TASK on r2SCAN+rVV10 geometries predicts that (0001)-oriented wurtzite-type AlN between Re(0001) electrodes at zero bias (8 cation planes thick, hcp Re strained to fit the film, abrupt single-domain model) (remark: the same calculation in r2SCAN+rVV10 missed its lab check; includes any change in the interface's bonding) has a change in the electron barrier on polarization switching (pointing away from the electrode minus toward it) of -0.23 eV.
CCSD(T)//PBE0-D3(BJ) gives the gas-phase reaction AsH2(SH) → AsH + H2S (remark: not checked against measurements; the products need a change of spin) an activation enthalpy at 298 K (one step) of 198.3 kJ/mol.
PBEsol ΔSCF on r2SCAN+rVV10 geometries gives a Si atom (in H2ISi; bonded to 2 H and I, and to O of the surface) of the adsorbed product of the step O-H* + SiH2I2 → O-SiH2I* + HI on α-cristobalite SiO2(101) with 4.9 single silanols per nm² (coverage 0.61 per nm²) (remark: its lab check passed, but had no case like this; the product may have lower forms) a core-level Si 2p3/2 binding energy (from the vacuum level of the adsorbate-free surface, calibrated to one measured line) of 107.72 eV and a core-level Si 2p3/2 binding-energy shift (relative to the substrate's own line) of -0.68 eV.
transition-state theory with Eckart tunneling on PBE0-D3(BJ)//ωB97X-D3(BJ) predicts that the gas-phase oxidative addition WCp2 + H2O → WHCp2(OH) (remark: the same calculation in ωB97M-V missed its lab check on rates; needs a change of spin, so may be far slower; may be far slower at low pressure; strong spin-orbit coupling is left out) has a log10 of the rate constant in cm³ molecule⁻¹ s⁻¹ (100 °C, singlet path, high-pressure limit) of -17.5, a log10 of the rate constant in cm³ molecule⁻¹ s⁻¹ (200 °C, singlet path, high-pressure limit) of -16.8, a log10 of the rate constant in cm³ molecule⁻¹ s⁻¹ (300 °C, singlet path, high-pressure limit) of -16.3 and a log10 of the rate constant in cm³ molecule⁻¹ s⁻¹ (400 °C, singlet path, high-pressure limit) of -15.9.